Computed values

Calculations on CdHfAs2 (space group R-3m) with SevenNet-l3i5 (machine-learned potential) yield a frequency of the lowest Γ-point optical mode (negative values denote imaginary frequencies) of 43.39 1/cm.

Calculations on tetragonal MgCu2GeTe4 (space group No. 121) with DFT (r2SCAN) yield a V/N of 28.4 Å³/atom.

With TM, we obtain for trigonal Sc2HfPt2 (space group No. 164) an average DOS within approximately ±0.2 eV of the Fermi level of 0.585 states/eV per atom.

With DFT (r2SCAN), we obtain for CaNiPN (space group P4/nmm) an intrinsic resistivity at 300 K of 29.8 micro-ohm cm.